Calculated properties

r2SCAN gives TiVC2 (space group P4/nmm) a volume of 10 Å³/atom.